crystal, symmetry, system, method, lattice thermal conductivity within one 100 nm grain (a) [W/(m K)], lattice thermal conductivity within one 100 nm grain (b) [W/(m K)], lattice thermal conductivity within one 100 nm grain (c) [W/(m K)]
perovskite neodymium chromite, -, 600 K, r2SCAN+U, 2.8, 3.1, 3.0
cobalt metastannate, R3c, 300 K, r2SCAN+U, 7.3, 7.3, 7.6
Ba5Pt2O9, P321, 600 K, DFT-r2SCAN, 0.86, 0.86, 1.3
La2ZnNiO6, R-3, 300 K, r2SCAN+U, 2.0, 2.0, 2.5